{"compound": "the reaction Ru(CO)5* → Ru(CO)4* + CO* on Al-terminated RuAl(100) precovered with 6.2 CH3 per nm²", "system": "1.61 nm² cell", "method": "rev-vdW-DF2", "remark": "this method missed its lab check on clean surfaces' barriers", "transition-state energy relative to the adsorbed reactant [eV]": 1.03, "transition-state energy referenced to the vapour-phase reactant [eV]": 0.23, "difference in gas-referenced transition-state energy between the covered and clean surfaces (covered − clean) [eV]": 2.13}
{"compound": "reaction Cu(hfac)2* → Cu(CF3C(O)CC(CF3)O)(hfac)* + H* on Al-terminated θ-CuAl2(001) precovered with 2.7 C2H5 per nm²", "system": "1.83 nm² cell, hfac: hexafluoroacetylacetonate", "method": "optB88-vdW//rev-vdW-DF2", "remark": "the same calculation in rev-vdW-DF2 missed its lab check on clean surfaces' barriers; the surface itself rearranges; it may split as it lands; a lower path, on which other bonds change too, may exist; further bonds break past the saddle", "transition-state energy relative to the adsorbed reactant [eV]": 2.85}
{"compound": "the reaction MoH2Cp2* → MoH2(Cp)* + (Cp)* on Mo(321) precovered with 1.8 (Cp) per nm²", "system": "1.67 nm² cell", "method": "RPBE//rev-vdW-DF2", "remark": "an adsorbate's ring lies on the surface, and has nearly left its metal; an adsorbed state may be short-lived; it may split as it lands; the barrier may be far too high, as the path may not begin at the reactant's lowest pose", "transition-state energy relative to the adsorbed reactant [eV]": 0.36}
{"compound": "the reaction Al(iPr-amd)Cl2* → AlCl2* + iPr-amd* on Al-terminated NiAl(100)", "system": "iPr-amd: N,N'-diisopropylacetamidinate", "method": "rev-vdW-DF2", "remark": "this method missed its lab check; the barrier may be far too high, as the path may not begin at the reactant's lowest pose", "transition-state energy relative to the adsorbed reactant [eV]": 0.53, "transition-state energy referenced to the vapour-phase reactant [eV]": -2.10}
{"compound": "elementary step Al(hfac)(CH3)2* → Al(CH3)2* + hfac* on a Cu(111) slab", "system": "hfac: hexafluoroacetylacetonate", "method": "RPBE//rev-vdW-DF2", "remark": "only an estimate, as no saddle converged; the reactant is unbound in this method, so this means little", "transition-state energy relative to the adsorbed reactant [eV]": 3.02}
{"compound": "the reaction RhCl(CO)2* → RhCl(CO)* + CO* on Si-terminated MnP-type RhSi(011) (axes b < a < c) precovered with 7.6 I per nm²", "system": "1.58 nm² cell", "method": "rev-vdW-DF2", "remark": "this method missed its lab check on clean surfaces' barriers; the layer rearranges into a higher form than its reference, and a lower one may exist", "transition-state energy relative to the adsorbed reactant [eV]": 1.08, "transition-state energy referenced to the vapour-phase reactant [eV]": -0.23}
{"compound": "reaction HfCp2(NH)Cl* → HfCp2Cl* + NH* on Hf/N-terminated HfN(100)", "method": "r2SCAN+rVV10//rev-vdW-DF2", "remark": "the same calculation in rev-vdW-DF2 missed its lab check; a lower path, on which other bonds change too, may exist; the barrier may be too low, as DFT didn't follow the whole path; the barrier may be far too high, as the path may not begin at the reactant's lowest pose", "transition-state energy relative to the adsorbed reactant [eV]": 2.03}
{"compound": "reaction Ru(C2H5)Cp(CO)2* → Ru(C2H5)(CO)2* + (Cp)* on Ru(10-11)", "method": "rev-vdW-DF2", "remark": "this method missed its lab check; DFT didn't follow the whole path", "transition-state energy relative to the adsorbed reactant [eV]": 0.24, "transition-state energy referenced to the vapour-phase reactant [eV]": -3.35}
{"compound": "the reaction AlH3(N(CH3)3)* → AlH3* + N(CH3)3* on Al/Ir-terminated IrAl(110) precovered with 3.9 Al per nm²", "system": "1.02 nm² cell", "method": "RPBE//rev-vdW-DF2", "remark": "the surface itself rearranges; the barrier may be far too high, as the path may not begin at the reactant's lowest pose; only an estimate, as no saddle converged", "transition-state energy relative to the adsorbed reactant [eV]": 0.51}
{"compound": "oxygen transfer from adsorbed CO2 to the Si-terminated HfSi(210) surface (b < c < a setting) to form adsorbed CO", "method": "rev-vdW-DF2", "remark": "this method missed its lab check", "transition-state energy relative to the adsorbed reactant [eV]": 0.94, "transition-state energy referenced to the vapour-phase reactant [eV]": -0.44}
{"compound": "the reaction Si2H6* → SiH3SiH2* + H* on Ni-terminated δ-Ni2Si(100) (axes b < a < c) precovered with 5.7 CO per nm²", "system": "1.05 nm² cell", "method": "rev-vdW-DF2", "remark": "this method missed its lab check on clean surfaces' barriers; an adsorbate has partly split; it may split as it lands", "transition-state energy relative to the adsorbed reactant [eV]": 0.14}
{"compound": "reaction Rh(hfac)(CO)2* → Rh(hfac)(CO)* + CO* on Rh(111) precovered with 5.7 NH per nm²", "system": "1.57 nm² cell, hfac: hexafluoroacetylacetonate", "method": "rev-vdW-DF2", "remark": "this method missed its lab check on clean surfaces' barriers", "transition-state energy relative to the adsorbed reactant [eV]": 0.32, "transition-state energy referenced to the vapour-phase reactant [eV]": -2.44, "difference in gas-referenced transition-state energy between the covered and clean surfaces (covered − clean) [eV]": 0.54}
{"compound": "reaction CH3* → CH2* + H* on Si-terminated CoSi2(111) precovered with 5.4 CH3 per nm²", "system": "1.12 nm² cell", "method": "RPBE//rev-vdW-DF2", "remark": "the surface itself rearranges; the layer rearranges into a lower form than its reference; counts from the reactant's rearranged layer", "transition-state energy relative to the adsorbed reactant [eV]": 1.18}
{"compound": "SiHCl3* → SiHCl2* + Cl* step on Si-terminated TaSi2(10-12) at a CH3O precoverage of 7.9 nm⁻²", "system": "1.53 nm² cell", "method": "RPBE//rev-vdW-DF2", "remark": "the surface itself rearranges; the layer rearranges into a lower form than its reference; an adsorbed state may be short-lived; the layer has a lower arrangement that the search missed; counts from the reactant's rearranged layer; the top may be too high, as its layer is in a higher form than the reactant's; the search may have missed a lower arrangement of the layer; may include a further rebuilding of the surface; the barrier may be too low, as DFT didn't follow the whole path; the reactant is unbound in this method, so this means little; the top lies below the separated reactants or products", "transition-state energy relative to the adsorbed reactant [eV]": 1.21}
{"compound": "surface reaction CF2C(O)O_ads → CFC(O)O_ads + F_ads on single-crystal Ir(100)", "method": "RPBE//rev-vdW-DF2", "transition-state energy relative to the adsorbed reactant [eV]": 0.36}
{"compound": "reaction Ti(CH3)Cp2* → TiCp2* + CH3* on Si-terminated TiSi(210) (axes b < c < a)", "method": "r2SCAN+rVV10//rev-vdW-DF2", "remark": "the same calculation in rev-vdW-DF2 missed its lab check; the surface itself rearranges; only an estimate, as no saddle converged", "transition-state energy relative to the adsorbed reactant [eV]": 0.90}
{"compound": "reaction Zr(CH3O)(MeCp)2(CH3)* → Zr(CH3O)(MeCp)(CH3)* + (MeCp)* on Si-terminated ZrSi2(021) (axes c < a < b)", "method": "r2SCAN+rVV10//rev-vdW-DF2", "remark": "the same calculation in rev-vdW-DF2 missed its lab check; the saddle is mainly another motion than the bond's breaking", "transition-state energy relative to the adsorbed reactant [eV]": 1.90, "transition-state energy referenced to the vapour-phase reactant [eV]": 0.28}
{"compound": "SiH2I2* dissociation to SiH2I* and I* on the Co/Si-terminated CoSi(100) surface at a preadsorbed PF3 coverage of 4.3 nm⁻²", "system": "1.17 nm² cell", "method": "r2SCAN+rVV10//rev-vdW-DF2", "remark": "the same calculation in rev-vdW-DF2 missed its lab check on clean surfaces' barriers; only an estimate, as no saddle converged; the slab's lower magnetic state isn't used", "transition-state energy relative to the adsorbed reactant [eV]": 1.02, "reverse barrier referenced to the products adsorbed separately [eV]": 1.86, "transition-state energy referenced to the vapour-phase reactant [eV]": -0.03}
{"compound": "surface reaction AlCl3* → AlCl2* + Cl* on RhAl (110), Al/Rh-terminated, carrying 5.9 Cl per nm² beforehand", "system": "1.01 nm² cell", "method": "r2SCAN+rVV10//rev-vdW-DF2", "remark": "the same calculation in rev-vdW-DF2 missed its lab check on clean surfaces' barriers; an adsorbed state may be short-lived; the saddle has no imaginary mode on a rigid slab; the layer rearranges into a higher form than its reference, and a lower one may exist", "transition-state energy relative to the adsorbed reactant [eV]": 0.56}
{"compound": "TiI* dissociation to Ti* + I* on Al-terminated Al3Ti(110) at a preadsorbed C density of 10.7 nm⁻²", "system": "1.4 nm² cell", "method": "r2SCAN+rVV10//rev-vdW-DF2", "remark": "the same calculation in rev-vdW-DF2 missed its lab check on clean surfaces' barriers; the surface itself rearranges; the layer has a lower arrangement that the search missed; may include a further rebuilding of the surface", "transition-state energy relative to the adsorbed reactant [eV]": 0.26}
{"compound": "SiH3Cl* → SiH2Cl* + H* on the Si-terminated tetragonal MoSi2(112) surface with 1.8 C6H6/nm² preadsorbed", "system": "1.65 nm² cell", "method": "r2SCAN+rVV10//rev-vdW-DF2", "remark": "the same calculation in rev-vdW-DF2 missed its lab check on clean surfaces' barriers; DFT didn't follow the whole path", "transition-state energy relative to the adsorbed reactant [eV]": 0.40, "transition-state energy referenced to the vapour-phase reactant [eV]": -0.02}
{"compound": "the reaction Pt(C2H5)F5* → Pt(C2H4)F5* + H* on Pt(111)", "method": "optB88-vdW//rev-vdW-DF2", "remark": "the same calculation in rev-vdW-DF2 missed its lab check; further bonds break past the saddle", "transition-state energy relative to the adsorbed reactant [eV]": 1.09}
{"compound": "elementary step SiFI* + * → SiI* + F* on Mo5Si3(110) with Si termination", "method": "rev-vdW-DF2", "remark": "this method missed its lab check", "transition-state energy relative to the adsorbed reactant [eV]": 0.83}
{"compound": "the reaction Ti(N(CH3)2)3(Cp)* → Ti(N(CH3)2)3* + (Cp)* on Si-terminated C54-TiSi2(111) precovered with 4.4 I per nm²", "system": "1.82 nm² cell", "method": "rev-vdW-DF2", "remark": "this method missed its lab check on clean surfaces' barriers; the layer rearranges into a higher form than its reference, and a lower one may exist; only an estimate, as no saddle converged", "transition-state energy relative to the adsorbed reactant [eV]": 1.51, "transition-state energy referenced to the vapour-phase reactant [eV]": 0.93}